Simulation summary

With PBEsol at r2SCAN's lattice, we obtain for C on O's site next to C on O's site in HfO2 (Pca21) (charge +4, at a 4-fold site of O, C1 symmetry) a d(C–C) at the defect of 1.354 Å.